Computed values

ωB97M-V//ωB97X-D3(BJ) predicts that gaseous AsOBr3 (name: tribromooxoarsenic) has a Br 4p component of the MO hosting the attached electron after geometry relaxation of the anion of 63 %, an As 4s component of the MO hosting the attached electron after geometry relaxation of the anion of 22 %, an O 2p component of the MO hosting the attached electron after geometry relaxation of the anion of 7 %, an As 4p component of the MO hosting the attached electron after geometry relaxation of the anion of 6 % and a √⟨r²⟩ of the excess-electron orbital at the anion's equilibrium structure of 2.5 Å.

ωB97M-V//ωB97X-D3(BJ) gives gaseous SnFBr2 (name: dibromofluorotin) a Br 4p component of the MO hosting the attached electron after geometry relaxation of the anion of 42 %, a Sn 5s component of the MO hosting the attached electron after geometry relaxation of the anion of 29 %, a Sn 5p component of the MO hosting the attached electron after geometry relaxation of the anion of 20 %, a F 2p component of the MO hosting the attached electron after geometry relaxation of the anion of 6 % and a √⟨r²⟩ of the excess-electron orbital at the anion's equilibrium structure of 2.3 Å.

ωB97M-V//ωB97X-D3(BJ) predicts that gaseous PtBr2(CO) (name: dibromo(carbonyl)platinum) has a Br 4p component of the MO hosting the attached electron after geometry relaxation of the anion of 40 %, a Pt 5d component of the MO hosting the attached electron after geometry relaxation of the anion of 37 %, a Pt 6s component of the MO hosting the attached electron after geometry relaxation of the anion of 10 % and a √⟨r²⟩ of the excess-electron orbital at the anion's equilibrium structure of 2.1 Å.

ωB97M-V//ωB97X-D3(BJ) predicts that gaseous POBr2 (name: dibromooxophosphorus) has a Br 4p component of the MO hosting the attached electron after geometry relaxation of the anion of 44 %, an O 2p component of the MO hosting the attached electron after geometry relaxation of the anion of 22 %, a P 3p component of the MO hosting the attached electron after geometry relaxation of the anion of 15 %, a P 3s component of the MO hosting the attached electron after geometry relaxation of the anion of 15 % and a √⟨r²⟩ of the excess-electron orbital at the anion's equilibrium structure of 2.1 Å.

ωB97M-V//ωB97X-D3(BJ) predicts that gaseous PtBr(CO)2 (name: bromodicarbonylplatinum) has a Br 4p component of the MO hosting the attached electron after geometry relaxation of the anion of 40 %, a Pt 5d component of the MO hosting the attached electron after geometry relaxation of the anion of 34 %, a C 2s component of the MO hosting the attached electron after geometry relaxation of the anion of 9 %, a C 2p component of the MO hosting the attached electron after geometry relaxation of the anion of 8 %, an O 2p component of the MO hosting the attached electron after geometry relaxation of the anion of 6 % and a √⟨r²⟩ of the excess-electron orbital at the anion's equilibrium structure of 2.0 Å.

ωB97M-V//ωB97X-D3(BJ) predicts that gaseous SnBr3 (name: tin tribromide) has a Br 4p component of the MO hosting the attached electron after geometry relaxation of the anion of 51 %, a Sn 5s component of the MO hosting the attached electron after geometry relaxation of the anion of 26 %, a Sn 5p component of the MO hosting the attached electron after geometry relaxation of the anion of 21 % and a √⟨r²⟩ of the excess-electron orbital at the anion's equilibrium structure of 2.4 Å.

ωB97M-V//ωB97X-D3(BJ) predicts that gaseous AuBr2 (name: gold dibromide) has a Br 4p component of the MO hosting the attached electron after geometry relaxation of the anion of 67 %, an Au 5d component of the MO hosting the attached electron after geometry relaxation of the anion of 32 % and a √⟨r²⟩ of the excess-electron orbital at the anion's equilibrium structure of 2.4 Å.